Simulation summary

crystal & space group & case & functional & result \\
\hline
monoclinic ScInF6 & P2/c & (001) facet, against: InP & HSE06, with the vacuum from r2SCAN+rVV10 & HSE06 ionization potential 10.75 eV; HSE06 electron affinity 2.84 eV \\
Ca$_2$Ir$_2$I & P-6m2, no. 187 & - & r²SCAN & formation enthalpy -0.92 eV atom⁻¹ \\
Li$_4$TeI$_2$ & R-3m, no. 166 & - & r2SCAN+rVV10 & formation enthalpy -1.27 eV atom⁻¹ \\
Tl$_3$SbS$_3$ & R3m, no. 160 & - & r2SCAN+rVV10 & cell volume per atom 27.6 Å³ per atom \\